Simulation summary

We ran r²SCAN on a neutral O vacancy (site 2 of 2) in B$_{2}$O$_{3}$-I (45-atom supercell) and found that its average outward breathing displacement of the defect's nearest neighbours is -0.291 Å and its maximum host-atom displacement Δr$_{max}$ is 0.347 Å.